| crystal | space group | method | highest polar longitudinal optical phonon frequency [cm-1] |
|---|---|---|---|
| CaIrTeO₆ | P3̄1c | r2SCAN and HSE06 | 696 |